[PET-OMAD-S (machine-learned potential)] Cu2CaO4 (space group Pmna, orthorhombic): bulk modulus B = 81 GPa
[rVV10] Sc2Sn2Te5 (space group P-3m1, trigonal): bulk modulus B = 34 GPa
[PET-OMAD-S (machine-learned potential)] HfAg3NaSe4 (space group P-43m, cubic): bulk modulus B = 33 GPa
[PBEsol] AlInHf4 (space group P-6m2, hexagonal): bulk modulus B = 118 GPa
[r²SCAN] GeSiO4 (space group C222_1, orthorhombic): bulk modulus B = 16 GPa
[r²SCAN] AlZr2Cd (space group P4/mmm, tetragonal): bulk modulus B = 98 GPa
[PBEsol] LaNiCuSi (space group P-6m2): bulk modulus B = 103 GPa
[HISS+SOC] Rb2Ca2SbBi (space group P4mm): bulk modulus B = 18 GPa
[PBEsol] SnRe3Ge2 (space group P6/mmm, hexagonal): bulk modulus B = 198 GPa
[PET-OMAD-S (machine-learned potential)] HfPtCuIn (space group F-43m): bulk modulus B = 154 GPa
[MACE-MPA-0 (machine-learned potential)] Rb2SeSO5 (space group P1, triclinic): bulk modulus B = 8 GPa
[PBEsol] Mn2N (space group Pnnm, orthorhombic): bulk modulus B = 237 GPa
[PET-OMat-S (machine-learned potential)] Sn2Cd2PSb3 (space group C2, monoclinic): bulk modulus B = 38 GPa
[r²SCAN] PtLaSb (space group F-43m, cubic): bulk modulus B = 92 GPa
[PBEsol] SnSi3 (space group Fmm2): bulk modulus B = 69 GPa
[PBEsol] ScSbO4 (space group Cmmm, orthorhombic): bulk modulus B = 184 GPa
[PET-OMAD-S (machine-learned potential)] InAlHgSe4 (space group I-4, tetragonal): bulk modulus B = 31 GPa
[PBEsol] Rh2CuYC (space group P4/mmm, tetragonal): bulk modulus B = 189 GPa
[PBEsol] K2AlH5 (space group P4/mmm): bulk modulus B = 22 GPa
[PBEsol] Lu4SnC2Bi (space group P-6m2, hexagonal): bulk modulus B = 92 GPa
[PET-OMAD-S (machine-learned potential)] Al5NP4 (space group I-4, tetragonal): bulk modulus B = 98 GPa
[PET-MAD-S 1.6+D3(BJ) (machine-learned potential)] SnRb2Cl4Br2 (space group I4/mmm, tetragonal): bulk modulus B = 17 GPa
[PBEsol] Ni2BaGe2O7 (space group I4/mmm, tetragonal) (remark: not the ground state): bulk modulus B = 174 GPa
[r²SCAN] NbAlBa2O6 (space group Fm-3m, cubic): bulk modulus B = 176 GPa
[PBEsol] Ba2ZnGa (space group P4/mmm): bulk modulus B = 27 GPa
[PET-OMAD-S (machine-learned potential)] Sn5Se3Te2 (space group C2/m, monoclinic): bulk modulus B = 48 GPa
[PET-MAD-S 1.6 (machine-learned potential)] PbMgSSe (space group R3m): bulk modulus B = 58 GPa
[PET-OMat-S (machine-learned potential)] BiBa (space group P-62m, hexagonal): bulk modulus B = 22 GPa
[PET-OMAD-S (machine-learned potential)] In2CsRbSe4 (space group P-6m2, hexagonal): bulk modulus B = 38 GPa
[PBEsol] ZnSiO3 (space group Amm2, orthorhombic): bulk modulus B = 109 GPa; vs measured: ZnSiO3 (ilmenite): bulk modulus 216 GPa (K' assumed 4, static compression XRD)
[PET-OMat-S (machine-learned potential)] Ga2Al2AsSb3 (space group R3m): bulk modulus B = 49 GPa
[PET-OMat-S (machine-learned potential)] InNi2Au (space group I-4m2, tetragonal): bulk modulus B = 137 GPa